Computed values

At the PBEsol level, Zr3Mn8Si (No. 156) shows an electronic DOS in a window of about ±0.4 eV centered on the Fermi energy of 1.214 states/eV per atom, a spin polarisation near the Fermi level of 1.55 % and a largest on-site spin moment of 0.668 Bohr magnetons. According to PBEsol, Pr2O3 (No. 164) has a net magnetic moment μ of 0.8 μB/atom. At the revPBE level, La2TiFeO6 (P4/mmm) shows an electronic DOS in a window of about ±0.2 eV centered on the Fermi energy of 0.380 states/eV per atom, a spin polarisation near the Fermi level of -59.13 % and a largest on-site spin moment of 1.771 Bohr magnetons. According to r2SCAN, CsK2 (No. 194) has a computed bandgap of 0.0 eV. At the PBE level, CdPtH6 (No. 148) shows a computed smallest direct gap of 2.522 eV. At the PBEsol level, Ba4Sb3 (No. 220) (remark: doubtful) shows an electronic DOS in a window of about ±0.4 eV centered on the Fermi energy of 0.622 states/eV per atom. At the PBE0 level, Ta2NbPO10 (No. 38) (on the lattice of Ta2NbVO10) shows a computed bandgap of 5.2 eV. At the HSE06@PBE level, corderoite (Hg3S2Cl2) (at 4 GPa) shows a computed bandgap of 3.1 eV. Measurements on Hg3S2Cl2 (I213) at ambient pressure find a band gap of 2.56 eV (indirect). According to LDA, GaAlN2 (P3m1) (P3m1 order with 25% unlike pairs) has a computed bandgap of 2.6 eV. According to SevenNet-l3i5 (machine-learned potential), GaInBN3 (No. 156) has a formation energy of 0.0 eV per atom. At the PBEsol level, Ba2LaNbO6 (No. 25) shows an electron effective mass m* of 1.46 m_e. At the PBE level, wurtzite MgSe (No. 186) shows a formation energy of -1.3 eV per atom. In the lab, MgSe (NaCl type (B1), Fm-3m) shows a formation enthalpy of -272 kJ/mol (298 K).